HfCo$_{2}$NiSi$_{5}$ (space group P3m1), [0001] axis strained uniaxially by +1.6%; LDA; DOS near E$_{F}$ (about ±0.2 eV): 0.388 states/eV per atom
Pd$_{2}$Cu$_{2}$Ag$_{3}$ (space group Cm), +2% (010) biaxial strain; PBEsol; DOS near E$_{F}$ (about ±0.2 eV): 0.306 states/eV per atom; strain energy E$_{s}$: 2.481 meV atom⁻¹; mean in-plane stress (negative in compression): 1.065 GPa
MnPd$_{2}$Li (space group Fm$\bar{3}$m); LDA; DOS near E$_{F}$ (about ±0.2 eV): 0.333 states/eV per atom; average electron speed at the Fermi level: 4.898 10⁵ m/s; spin polarization near the Fermi level: -2.37 %; maximum spin magnetic moment on a single atom: 3.600 μB
Sc2ZnSb4 (space group P-4m2), +1.6% biaxial strain in the (001) plane; HSE06 (remark: doubtful: the k-mesh, or the interpolation on it, may be too coarse); DOS near E$_{F}$ (about ±0.2 eV): 0.252 states/eV per atom
In$_{3}$Te$_{4}$ (space group R$\bar{3}$m), +4.5% shear, axes [11$\bar{2}$0] and [0001]; rVV10; DOS near E$_{F}$ (about ±0.2 eV): 0.271 states/eV per atom; strain energy E$_{s}$: 2.266 meV atom⁻¹; σ$_{shear}$: 0.487 GPa
rhombohedral LaCuO$_{3}$, +0.5% (0001) biaxial strain; TASK; DOS near E$_{F}$ (about ±0.2 eV): 0.246 states/eV per atom
Mg$_{3}$Y$_{3}$Au$_{2}$Cu (space group P$\bar{6}$2m), +1.2% (11$\bar{2}$0) biaxial strain; PBEsol; DOS near E$_{F}$ (about ±0.2 eV): 0.783 states/eV per atom; strain energy E$_{s}$: 1.936 meV atom⁻¹; mean in-plane stress (negative in compression): 1.185 GPa
Cs$_{2}$TcF$_{6}$ (space group P$\bar{3}$m1), +1.5% shear, axes [1$\bar{1}$00] and [0001]; r2SCAN (remark: doubtful: the average over energy may be far from the value at the Fermi level itself, and can even change the other way); DOS near E$_{F}$ (about ±0.2 eV): 1.828 states/eV per atom
Y$_{2}$FeAu (space group P4/mmm), +1.5% (001) biaxial strain; LDA+SOC; DOS near E$_{F}$ (about ±0.2 eV): 0.782 states/eV per atom; maximum spin magnetic moment on a single atom: 0.186 μB; maximum absolute site-resolved orbital moment m$_{orb}$: 0.009 μB
CuAuBiSn$_{2}$ (space group P3m1); TM (remark: doubtful: the cell isn't fully relaxed); DOS near E$_{F}$ (about ±0.2 eV): 0.435 states/eV per atom
Ga2AlN2Sb (space group Imm2), on the lattice of Ga2AlN2As; rMS-RPBEl; DOS near E$_{F}$ (about ±0.2 eV): 0.224 states/eV per atom
TaNb$_{6}$ (space group I4/mmm), under biaxial strain of +2.4% in the (001) plane, other dimensions fixed; r2SCAN+rVV10; DOS near E$_{F}$ (about ±0.2 eV): 1.552 states/eV per atom
MgZnSnAl$_{2}$ (space group I4mm); PBEsol; DOS near E$_{F}$ (about ±0.2 eV): 0.385 states/eV per atom
MnTe2 (space group P-3m1); r2SCAN; DOS near E$_{F}$ (about ±0.2 eV): 0.401 states/eV per atom; average electron speed at the Fermi level: 6.197 10⁵ m/s; spin polarization near the Fermi level: 65.76 %; maximum spin magnetic moment on a single atom: 3.680 μB [observed: MnTe2 (cubic, Pa-3): ordered moment 5 μB (for Mn, 4.2 K)]
Rh$_{4}$Co$_{5}$Ni (space group P$\bar{6}$m2); LDA; DOS near E$_{F}$ (about ±0.2 eV): 1.864 states/eV per atom; spin polarization near the Fermi level: -2.81 %; maximum spin magnetic moment on a single atom: 1.720 μB
Y$_{3}$RuTl$_{3}$Ge$_{2}$ (space group P$\bar{6}$2m); optB86b-vdW; DOS near E$_{F}$ (about ±0.2 eV): 0.381 states/eV per atom
CuInNiSn2 (space group P3m1), on the lattice of CuAuNiSn2; SG4; DOS near E$_{F}$ (about ±0.2 eV): 0.373 states/eV per atom
Ni$_{7}$Ge (space group Pmm2); r2SCAN; DOS near E$_{F}$ (about ±0.2 eV): 1.407 states/eV per atom; spin polarization near the Fermi level: -70.59 %; maximum spin magnetic moment on a single atom: 0.736 μB
Si$_{2}$BGe (space group C2/m), in the unit cell of Si$_{2}$CGe; PBEsol (remark: doubtful: a label or description may not fit the structure that was computed); DOS near E$_{F}$ (about ±0.2 eV): 0.427 states/eV per atom
Ge$_{2}$S$_{3}$Te, two-dimensional structure, isotropic in-plane strain of +0.8%; r2SCAN+rVV10; DOS near E$_{F}$ (about ±0.2 eV): 0.206 states/eV per atom
MoReTe$_{4}$ (space group P$\bar{6}$m2); LDA (VWN); DOS near E$_{F}$ (about ±0.2 eV): 0.582 states/eV per atom
HfRu$_{5}$Al$_{4}$ (space group P4/mmm), at 5 GPa; MS-PBEl; DOS near E$_{F}$ (about ±0.2 eV): 0.738 states/eV per atom
Pt8Zr (space group I4/mmm); HISS; DOS near E$_{F}$ (about ±0.2 eV): 0.674 states/eV per atom
La$_{2}$Cu$_{2}$PbSn (space group P$\bar{6}$m2), -0.8% (0001) biaxial strain; r2SCAN; DOS near E$_{F}$ (about ±0.2 eV): 0.315 states/eV per atom; strain energy E$_{s}$: 1.662 meV atom⁻¹; mean in-plane stress (negative in compression): -1.200 GPa